Calculated properties

At the r2SCAN level, Al<sub>8</sub>In<sub>2</sub>P<sub>5</sub>Sb<sub>5</sub> (Cm) (uniaxially strained by +3% along [010]) shows a CBM effective mass of 0.43 m0. According to WC, Pd<sub>2</sub>RuCo<sub>2</sub>Si<sub>5</sub> (P4mm) has a mean density of states in a window of roughly ±0.2 eV centred on E<sub>F</sub> of 0.524 states/eV per atom. At the PBEsol level, GeSi<sub>3</sub>O<sub>8</sub> (P3m1) shows an atomic volume of 18.0 Å³ per atom. At the r2SCAN level, VZrHfN<sub>3</sub> (I4mm) (remark: doubtful) shows a total magnetic moment per atom of 0.36 μB per atom. According to PBE+D3(BJ), Al4TeSeS2 (P3m1) ((0001) in-plane biaxial strain of +1%) has an atomic volume of 24.6 Å³ per atom. At the PET-OMat-S (machine-learned potential) level, Mo<sub>8</sub>N<sub>5</sub> (Cmmm) shows an atomic volume of 11.6 Å³ per atom. At the PBEsol level, Si<sub>2</sub>As<sub>3</sub>PO<sub>14</sub> (P1) shows a harmonic average of the effective mass of holes over crystal directions of 2.330 m0. At the vdW-DF-cx level, rock-salt sodium fluoride (uniaxially strained by -1% along [110]) shows a lowest q = 0 optical phonon frequency ν<sub>opt</sub> (minus sign if imaginary) of 231.9 cm-1. According to rev-vdW-DF2, CuCdO<sub>2</sub> (P4/mmm) has a mean density of states in a window of roughly ±0.2 eV centred on E<sub>F</sub> of 0.193 states/eV per atom and a Fermi velocity averaged over the Fermi surface of 6.138 10⁵ m/s. According to RPBE, a sheet of HfSSe (lattice parameters set to PtSSe values) has a calculated minimum direct band gap of 1.637 eV. According to PET-OMAD-S+D3(BJ) (machine-learned potential), Be<sub>2</sub>TeS (P-4m2) has a polycrystalline shear modulus in the Voigt-Reuss-Hill approximation of 53.30 GPa, a polycrystalline Young's modulus (Hill) of 131.0 GPa, an elastic stiffness coefficient c<sub>11</sub> of 173.1 GPa, an elastic stiffness coefficient c<sub>12</sub> of 22.13 GPa, an elastic stiffness coefficient c<sub>13</sub> of 50.53 GPa and an elastic stiffness coefficient c<sub>33</sub> of 132.7 GPa. At the PBEsol level, KLiTa2O6 (R32) shows a calculated minimum direct band gap of 2.586 eV. According to PET-OMat-S (machine-learned potential), SnZn<sub>2</sub>GeN<sub>4</sub> (Pc) has a polycrystalline shear modulus in the Voigt-Reuss-Hill approximation of 76.85 GPa, a polycrystalline Young's modulus (Hill) of 195.3 GPa, a polycrystalline Poisson's ratio ν (Hill average) of 0.271, a longitudinal wave speed c<sub>L</sub> in a polycrystal of 6.322 km/s, a polycrystalline transverse sound velocity of 3.545 km/s and a θ<sub>D</sub>^el of 501.7 K. According to LDA, CaNi5 (P6/mmm) (remark: doubtful) has a formation enthalpy of -0.06 eV per atom. According to r2SCAN+rVV10, TiFeO3 (R3c) (on the lattice of ScFeO3) has a largest atomic spin magnetic moment of 3.734 Bohr magnetons. Experimentally, unstrained TiFeO3 (R-3) has an ordered moment of 4 μB (for Fe, approximate, neutron diffraction). According to PBE, Ni<sub>3</sub>PtGeSi<sub>3</sub> (Pm) has a lattice parameter along the a axis of 5.307 Å, a b-axis length of 3.475 Å, a c-axis length of 5.826 Å, a D<sub>calc</sub> of 8.161 g cm⁻³, an average nearest-neighbor distance of 2.341 Å and a lattice parameter β (conventional cell) of 90.34 °. At the WC level, WHfS<sub>5</sub> (I4mm) shows a mean density of states in a window of roughly ±0.2 eV centred on E<sub>F</sub> of 0.479 states/eV per atom. According to LDA, Ti<sub>2</sub>N<sub>2</sub>ClBr (Pmm2) (-0.75% equibiaxial strain in (001)) (remark: without LO-TO splitting) has a top zone-centre optical mode of 696 cm-1. At the PBE level, VTa<sub>2</sub>C<sub>3</sub> (C2/c) (+1.12% [100]/[010] shear strain) shows a mean density of states in a window of roughly ±0.4 eV centred on E<sub>F</sub> of 0.437 states/eV per atom. At the r2SCAN level, AlInSc<sub>4</sub>N<sub>6</sub> (C2/m) (uniaxially strained by +1% along [001]) shows an atomic volume of 11.2 Å³ per atom. At the SCAN level, SnTi<sub>2</sub>BaO<sub>6</sub> (P4/mmm) (remark: doubtful) shows a harmonic average of the effective mass of holes over crystal directions of 0.865 m0. At the WC level, HfTiWN3 (P3m1) shows a mean density of states in a window of roughly ±0.2 eV centred on E<sub>F</sub> of 0.461 states/eV per atom. At the PBE level, Cd<sub>2</sub>Ni<sub>8</sub>TbTm (R3m) shows a lattice parameter along the a axis of 4.956 Å and a c-axis length of 24.23 Å. At the MACE-MPA-0 (machine-learned potential) level, Zr<sub>2</sub>LaNaO<sub>6</sub> (Cmmm) shows an atomic volume of 13.9 Å³ per atom. According to LDA, a sheet of PbSiCS has a calculated bandgap energy of 0.55 eV. At the r2SCAN level, VTaTi<sub>2</sub>Si<sub>4</sub> (Pmmm) (uniaxially strained by +1.5% along [010]) shows an atomic volume of 14.5 Å³ per atom. At the PBEsol level, Co<sub>2</sub>Fe<sub>3</sub>V<sub>3</sub> (P-4m2) shows a mean density of states in a window of roughly ±0.2 eV centred on E<sub>F</sub> of 0.884 states/eV per atom, a spin polarisation of the electronic states near the Fermi level of 6.45 % and a largest atomic spin magnetic moment of 2.265 Bohr magnetons. At the GFN1-xTB (tight binding) level, Ge<sub>5</sub>C (I-4m2) shows an atomic volume of 20.2 Å³ per atom. At the PBE level, a sheet of MoWTe<sub>4</sub> shows a lattice parameter along the a axis of 3.478 Å, a b-axis length of 6.331 Å, an average nearest-neighbor distance of 2.749 Å and a thickness d from the bottommost to the topmost atom of 4.153 Å. At the LDA level, Co<sub>3</sub>PtSiS<sub>2</sub> (R-3m) shows a mean density of states in a window of roughly ±0.2 eV centred on E<sub>F</sub> of 1.151 states/eV per atom, a spin polarisation of the electronic states near the Fermi level of 0.25 % and a largest atomic spin magnetic moment of 0.357 Bohr magnetons. At the PBEsol level, TiCo (Pm-3m) shows a D<sub>calc</sub> of 6.975 g cm⁻³, an average nearest-neighbor distance of 2.547 Å, a lattice parameter along the a axis of 2.941 Å and a mean Ti-site bond distance (CN = 8) of 2.547 Å. Experiment gives it a = 2.991 Å (bcc, X-ray diffraction). According to BLYP, Mo<sub>3</sub>NbS<sub>7</sub>Se (P3m1) (+0.5% equibiaxial strain in (0001)) (remark: doubtful) has a mean density of states in a window of roughly ±0.4 eV centred on E<sub>F</sub> of 0.194 states/eV per atom.